Simulation summary

With r2SCAN molecular dynamics, we obtain for the carbon recoil atom in cubic carborundum (space group F-43m, #216) (primary knock-on atom with 4 bonds to Si, initial kinetic energy 20.6 eV, directed along [0.17 -1 0.01], 48° from head-on with a bonded neighbor, aimed 0.7 Å wide of the C atom 4.3 Å ahead, one 184-atom simulation at 0 K) a kinetic energy of the struck atom (at 269.95 fs) of 0.50 eV.